DFT results

Calculations on tetragonal Mo1 Nb2 Ti1 in P4/mmm, tetragonal (+0.5% uniaxial strain parallel to [001]) with DFT (r2SCAN) yield a cell length a of 3.209 Å, a cell length c of 6.660 Å, a D<sub>calc</sub> of 7.983 g/cc, an average distance from each atom to its closest neighbor of 2.788 Å, a shortest center-to-vertex distance in the Ti coordination polyhedron of 2.870 Å and a maximum distance from Ti to its first-shell neighbors of 3.330 Å.
With hybrid DFT (HSE06), we obtain for In6Ga2N in Fm-3m a ΔE<sub>f</sub> of 0.29 eV atom⁻¹.
Calculations on GaAl4N2As3 in I-4m2 with DFT (r2SCAN) yield a D<sub>calc</sub> of 4.243 g/cc, an average distance from each atom to its closest neighbor of 2.164 Å, a cell length a of 3.666 Å, a cell length c of 25.07 Å and an average Ga-site bond length (4 nearest neighbors) of 2.368 Å.
Calculations on YSc2AlN4 in C2/m with PET-OMat-S (machine-learned potential) yield a ΔE<sub>f</sub> of -1.59 eV atom⁻¹.